First-principles data

We ran DFT (r2SCAN) on a (100)-oriented HfTi2Ga2 surface in P4/mbm (7.2 Å thick film) and found that its density of states within about 0.2 eV of the Fermi level is 1.120 states/eV per atom.
We ran hybrid DFT (HSE06) on a (100)-oriented Fe5B2 surface in Cmmm (7.2 Å thick film) and found that its density of states within about 0.2 eV of the Fermi level is 0.196 states/eV per atom, its spin polarisation near the Fermi level is 21.33 % and its largest spin moment on one atom is 3.272 μB.